Computed values

ordered MgGeSe0.5STe1.5 (Cm) by PBEsol -> E_form -0.4 eV atom⁻¹
Y2Ni2Cu3 (C2/m) by HSE06 (remark: doubtful: it includes the strain energy of another functional's geometry) -> E_form -0.2 eV atom⁻¹
Sr2LaYO8 (Cm) by PBEsol -> E_form -2.4 eV atom⁻¹
RbInSeS (P2/m) by rSCAN (remark: doubtful: it includes the strain energy of another functional's geometry) -> E_form -1.0 eV atom⁻¹
HgGeO3 (R-3c) by MACE-MPA-0 (machine-learned potential) -> E_form -1.1 eV atom⁻¹
ordered Cs0.5Na2Li0.5Bi (P3m1) by PBEsol -> E_form -0.4 eV atom⁻¹
FeCoRu2Ga4 (I4mm) by PBEsol -> E_form -0.3 eV atom⁻¹
Sc4ZrPd5 (P4/mmm) by MACE-MPA-0 (machine-learned potential) -> E_form -0.8 eV atom⁻¹
Hf2Cr3Ir (P63/mmc) by LDA -> E_form -0.4 eV atom⁻¹
Mn2GeSe4 (I-42m) by r2SCAN (remark: not the ground state) -> E_form -0.6 eV atom⁻¹
PdAuAgIn (I-4m2) by rVV10 (remark: doubtful: it includes the strain energy of another functional's geometry) -> E_form -0.2 eV atom⁻¹
RhAl4Ge (I41/amd) by LDA (remark: doubtful: it includes the strain energy of another functional's geometry) -> E_form -0.4 eV atom⁻¹
Al6AsN5 (P31m) by RPA@r²SCAN -> E_form -1.3 eV atom⁻¹
ordered Hf0.5Zr2.5PAs (Cm) by r2SCAN -> E_form -1.1 eV atom⁻¹
HfV4W4 (Imm2) by PET-MAD-S 1.6 (machine-learned potential) -> E_form -0.1 eV atom⁻¹
scheelite-type BaMoO4 (I41/a) by WC (remark: doubtful: it includes the strain energy of another functional's geometry) -> E_form -2.6 eV atom⁻¹; vs experiment: formation enthalpy -373.8 kcal/mol (298 K)